Simulation summary

According to rev-vdW-DF2, H_i^{0} in Y2Pt2Pd4B (No. 139) (36-atom cell) has a near-Fermi-level density of states (DOS, window half-width ≈ 0.4 eV) of 0.383 states/eV per atom.

At the rVV10 level, a freestanding sheet of PtSSe (No. 164) (2 layers) (remark: doubtful) shows an ionization potential (IP) of 6.1 eV.

According to r2SCAN meta-GGA, NdH3O3 (P63/m) has a near-Fermi-level density of states (DOS, window half-width ≈ 0.4 eV) of 0.398 states/eV per atom, a spin polarization near EF of 100 % and a largest local magnetic moment (spin contribution) of 2.950 μ_B.

According to r2SCAN+rVV10, a (1 1 0)-oriented ordered Hg0.5Zn0.5Te surface (No. 122) (13.4 Å film) has a conduction band minimum below the vacuum level of 4.0 eV.

According to HSE06 hybrid DFT, O_i^{0} in Mg2YPd3 (No. 123) (24-atom cell, from the pure elements) (remark: doubtful: it includes the strain energy of another functional's geometry) has an E_f of -4.0 eV.

At the HSE12s level, a (1 0 1)-oriented Ti4VGe3 surface (No. 140) (6.6 Å film) (remark: doubtful: it includes the strain energy of another functional's geometry) shows a surface energy per unit area of 2.1 J/m².

At the HSE06 hybrid DFT level, Zr5ScSn2 (No. 139) shows a near-Fermi-level density of states (DOS, window half-width ≈ 0.4 eV) of 0.830 states/eV per atom.

According to r2SCAN+D3(BJ), a (1 0 0)-oriented Sc3AuO6 surface (No. 2) (6.4 Å film) has a surface energy per unit area of 1.7 J/m².

According to N12, a freestanding sheet of RhSbSe4 (No. 12) (1 layer) has an ionization potential (IP) of 5.3 eV.

At the BEEF-vdW level, Nb_Pd in CsCl-type MnPd (1 in 16) (remark: doubtful: it includes the strain energy of another functional's geometry) shows an energy of substitution of 1.7 eV.

At the r2SCAN meta-GGA level, a (0 0 1)-oriented Ni4Al surface (No. 74) (5.9 Å film) shows a work function Φ of 4.3 eV.

According to PBEsol+U, Ba2NiPtO6 (No. 156) (remark: doubtful: it includes the strain energy of another functional's geometry) has a mixing energy relative to BaNiO3 and BaPtO3 in the P63mc structure of 1.206 meV per atom.

At the WC level, a (1 1 0)-oriented Mg5Hf3 surface (No. 123) (4.4 Å film) (remark: doubtful: it includes the strain energy of another functional's geometry) shows a surface energy per unit area of 1.3 J/m².

According to PET-MAD-S 1.6 (machine-learned potential), a (10-10)-oriented HgBi2 surface (No. 164) (11.7 Å film) has a surface energy per unit area of 0.5 J/m².

At the TASK level, Fe_Hg in montroydite (HgO) (1 in 16) (remark: doubtful: the moment doesn't fit the electron count, so bands are partly filled on this k-mesh) shows a total spin magnetic moment of the cell of 4.962 μ_B and a largest local magnetic moment (spin contribution) of 4.107 μ_B.

At the r2SCAN meta-GGA level, a (1 1 0)-oriented RuIrO4 surface (No. 109) (6.7 Å film) shows a work function Φ of 5.9 eV.